{"compound": "(100) RbCsBr2F2 surface", "space_group": "I4mm, #107", "system": "4.2 Å slab", "method": "HSE06 hybrid DFT", "surface energy [J/m²]": 0.18}
{"compound": "(11-20) Pd2AsTe surface", "space_group": "P-6m2, #187", "system": "4.0 Å slab", "method": "optB86b-vdW", "remark": "doubtful: it includes the strain energy of another functional's geometry", "surface energy [J/m²]": 0.64}
{"compound": "(100) NbTl2CsTe4 surface", "space_group": "I-42m, #121", "system": "16.4 Å slab", "method": "r2SCAN meta-GGA", "surface energy [J/m²]": 0.16}
{"compound": "(100) SnCd3Se4 surface", "space_group": "I-42m, #121", "system": "15.6 Å slab", "method": "r2SCAN meta-GGA", "surface energy [J/m²]": 0.60}
{"compound": "Pb3Sn3S2Se4", "space_group": "P-3m1", "system": "(10-10) surface, 3.6 Å film", "method": "PET-OMAD-S (machine-learned potential)", "surface energy [J/m²]": 0.48}
{"compound": "lanthanum yttrium oxide (LaYO3)", "space_group": "P6/mmm, #191", "system": "(10-11) surface, 16.2 Å slab", "method": "r2SCAN meta-GGA", "surface energy [J/m²]": 0.78}
{"compound": "(110) CuAu2Pd2 surface", "space_group": "C2/m, #12", "system": "10.6 Å slab", "method": "PET-OMAD-S (machine-learned potential)", "surface energy [J/m²]": 1.61}
{"compound": "(010) Al2GaCuIr2Ti3 surface", "space_group": "Amm2, #38", "system": "18.6 Å slab", "method": "r2SCAN meta-GGA", "surface energy [J/m²]": 2.53}
{"compound": "(001) Ru2WTa3 surface", "space_group": "Imma, #74", "system": "20.1 Å slab", "method": "DFT (PBEsol)", "surface energy [J/m²]": 3.02}
{"compound": "IrGe", "space_group": "Pnma", "system": "(110) surface, 6.0 Å film", "method": "DFT (PBEsol)", "surface energy [J/m²]": 1.82}
{"compound": "(100) AgIrMoW surface", "space_group": "Pmma, #51", "system": "8.9 Å slab", "method": "DFT (PBEsol)", "surface energy [J/m²]": 2.35}
{"compound": "(110) FeVTa2 surface", "space_group": "P4/mmm, #123", "system": "4.3 Å slab", "method": "r2SCAN meta-GGA", "remark": "doubtful: it includes the strain energy of another functional's geometry", "surface energy [J/m²]": 2.67}